| Formula | Method | Remark | Result |
|---|---|---|---|
| amorphous Fe59Zr19Ni14Ga8 | r2SCAN | a learned potential made the glass | mass density (ρ) 7.620 g/cc; average number of nearest neighbors per atom 12.5; mean bond length ⟨d⟩ 2.702 Å; ΔEf -0.0411 eV per atom |
| amorphous AlSiON (33 at.% Al, 10.4 at.% Si, 29.5 at.% O and 27.2 at.% N) | r2SCAN+rVV10 | a learned potential made the glass | mass density (ρ) 3.080 g/cc; elastic modulus (E) 197 GPa; mean cationic coordination number ⟨CN⟩ 4.24; mean bond length ⟨d⟩ 1.823 Å; ΔEf -2.19 eV per atom |